Computed values

formula & space group & system & functional & result \\
\hline
ordered HgS$_{0.25}$Te$_{0.75}$ & P$\bar{4}$3m & -0.75% biaxial strain in the (001) plane & Stillinger-Weber (force field) & strain energy 0.595 meV per atom; average in-plane normal stress (+ tensile, − compressive) -0.406 GPa \\
C$_{14}$H$_{10}$N$_{4}$O$_{4}$ & P$\bar{1}$ & -2.4% uniaxial strain along [100] & rVV10 & strain energy 0.196 meV per atom; uniaxial normal stress (compression negative) -0.302 GPa \\